First-principles data

triclinic TiZrHfS2Se4 [P-1] by MACE-MPA-0 (machine-learned potential) (remark: doubtful: it includes the strain energy of another functional's geometry) -> enthalpy of mixing ΔH_mix from the C2/m end members Hf2TiS2Se4 and Zr2TiS2Se4 -0.838 meV per atom